Calculated properties

- Al₃BeCa (No. 107): GGA-PBEsol phonon-limited resistivity at 300 K 9.3 μΩ cm
- B1 thallium chloride: r2SCAN+rVV10 calculated least direct gap 2.51 eV; vs lab value: TlCl (Pm-3m): smallest direct gap 3.42 eV
- Pt₂PdMg₂Na (No. 123): r²SCAN density 9.62 g/cm³, energy above competing phases 71 meV/atom, cohesive energy 3.93 eV/atom, states at Fermi level 0.25 per eV per atom
- CsAlO₂ (cesium aluminate) (No. 71): r²SCAN electronic permittivity 2.57, lowest optical vibration at Γ -52 cm⁻¹, highest vibration at Γ, with the longitudinal shift 857 cm⁻¹
- ZnLi₄P₂ (No. 166): a learned potential, Reuss's bound at 300 K, on a structure that the potential relaxed and DFT didn't Reuss bulk modulus at 300 K by a learned potential 49.2 GPa
- AlIn₄Pt₄ (No. 166): r²SCAN share of sunlight that a flat surface absorbs 31 %, plasmonic quality −ε1/ε2 at 633 nm 0.62, reflectance at 633 nm 63 %, transmittance of daylight through a film 10 nm thick 34 %
- LiBF₄ (lithium tetrafluoroborate) (No. 88): r²SCAN energy of formation -3.14 eV/atom; vs lab value: LiBF4 (P3121): formation enthalpy -1838.4 kJ/mol (298 K)
- NH₄In₂I₃ (No. 156): r²SCAN electronic permittivity by r2SCAN 5.97
- SnNaAs (No. 186): r2SCAN+rVV10 net moment 0.00 μB/atom
- CrFeO₃ (No. 148): r2SCAN+U energy of formation -2.03 eV/atom
- La4UReRu (Cc): r²SCAN (remark: the magnetic order is undecided) net moment 0.00 μB/atom
- V₂LiO₅F (No. 8): r²SCAN electronic permittivity 4.93
- InK₂RbP₂ (No. 72), temperature: 800: PET-MAD difference between the largest and the smallest expansion along the cell's axes, from 300 K to 800 K, in dynamics under a universal potential 27.1 10⁻⁶/K
- YGaAl (P-6m2): r²SCAN share of sunlight that a flat surface absorbs 50 %, plasmonic quality −ε1/ε2 at 633 nm 0.00, reflectance at 633 nm 42 %, transmittance of daylight through a film 10 nm thick 27 %
- HoTaO₄ (holmium tantalate) (No. 13): r²SCAN electronic permittivity 4.33, lowest optical vibration at Γ 109 cm⁻¹, highest vibration at Γ, with the longitudinal shift 833 cm⁻¹, mean frequency of the polar vibrations 224 cm⁻¹
- CsHgScS3 (P21/m): r2SCAN+rVV10 density 4.67 g/cm³, cohesive energy 3.84 eV/atom